First-principles data

According to r²SCAN, an In atom (bonded to 5 O; 3.94 Å from the defect) at an O vacancy with one H 2.4 Å away (charge -1; as H on metal; the missing O was bonded to 1 Ga and 2 Zn; the metals nearest to the vacant site are Zn at 1.5 Å, Ga at 1.6 Å, Zn at 1.6 Å, Zn at 3.5 Å and Ga at 3.6 Å) in amorphous InGaZnO4 of low density (5.24 g/cm³) (remark: such values missed their lab check, which had only other elements; a learned potential made the glass; metals trap two of the electrons, and in HSE06 such forms are almost never as stable as charge +1) has a nuclear quadrupole interaction constant C_Q(¹¹⁵In) of -208 MHz and an asymmetry parameter of the nuclear quadrupole interaction of 0.77.
According to HSE06 on r²SCAN geometries, an In atom (bonded to 4 O; 3.45 Å from the defect) at an O vacancy (charge +2; the missing O was bonded to 2 In, 1 Ga and 1 Zn; nearest metals In at 2.1 Å, Zn at 2.3 Å, Ga at 2.5 Å, In at 2.7 Å and In at 3.4 Å) in amorphous In-Ga-Zn oxide (In:Ga:Zn = 4:2:3) (remark: such values missed their lab check, which had only other elements; a learned potential made the glass) has a nuclear quadrupole interaction constant C_Q(¹¹⁵In) of -124 MHz.
According to HSE06 on r²SCAN geometries, an In atom (bonded to 6 O; 2.57 Å from the defect) at interstitial H (charge +1; as a hydroxyl; nearest metals Zn at 2.5 Å, In at 2.6 Å, In at 2.6 Å, In at 3.0 Å and Zn at 3.2 Å) in a-InZnO (In:Zn = 5:1) (remark: such values missed their lab check, which had only other elements; a learned potential made the glass) has a nuclear quadrupole interaction constant C_Q(¹¹⁵In) of 242 MHz.
According to r²SCAN, an In atom (bonded to 6 O at 2.16 to 2.27 Å) in a-InZnO (In:Zn = 1:2) (defect-free, quenched sample 3) (remark: such values missed their lab check, which had only other elements; a learned potential made the glass) has a nuclear quadrupole interaction constant C_Q(¹¹⁵In) of 101 MHz and an asymmetry parameter of the nuclear quadrupole interaction of 0.84.